Simulation summary

[r2SCAN meta-GGA] Pb₃CuY₅ (P6₃/mcm): formation enthalpy = -0.65 eV per atom
[r2SCAN meta-GGA] BeCu₂SiTe₄ (I-42m), (102) surface: E_surf = 0.40 J/m^2
[r2SCAN meta-GGA] Pr₃O₄Br (Cmcm): max. principal κ_L (300 K, BTE, r2SCAN) = 5.61 W/mK, fraction of bulk lattice thermal conductivity retained at a grain size of 50 nm at 300 K (r2SCAN) = 72.3 %
[HSE06 hybrid DFT] ordered Mg₀.₈Zn₀.₂S (R3m): HSE06 lattice thermal conductivity in the a direction at 300 K from the phonon BTE = 20.11 W/mK, lattice contribution to the thermal conductivity along b at 300 K (Boltzmann transport, HSE06 hybrid functional) = 20.11 W/mK, lattice thermal conductivity along the c axis at 300 K (BTE, HSE06) = 9.97 W/mK, MFP below which phonons contribute 50% of κ_lat at 300 K (HSE06, BTE) = 55.1 nm, average isotopically pure lattice thermal conductivity at 300 K (BTE, HSE06) = 17.49 W/mK, four-phonon scattering rate normalized to the total rate for heat-carrying phonons at 300 K (BTE at the HSE06 level) = 9.8 %
[a calculation of effective masses (r2SCAN on HSE06's structure, without spin-orbit coupling)] ZnBaCl₄ (Pnna): electron density-of-states effective mass = 0.52 mₑ, hole density-of-states effective mass = 5.35 mₑ, average effective mass of holes = 5.61 mₑ, minimum interband spacing to the next-higher band over near-edge electron states = 0.55 eV, effective electron mass m_n* in the direction of lowest mass = 0.46 mₑ, electron effective mass in the heaviest direction = 0.62 mₑ
[r2SCAN+rVV10] Ac₂CaGe₂ (P4/mbm), (110) surface: E_surf = 1.10 J/m^2
[r2SCAN+rVV10] alumotantite (aluminum orthotantalate): modulus of rigidity (G) = 144 GPa, modulus of elasticity in tension = 366 GPa
[r2SCAN meta-GGA] stannic sulfide (SnS₂) (Fd-3m): max. principal κ_L (300 K, BTE, r2SCAN) = 6.50 W/mK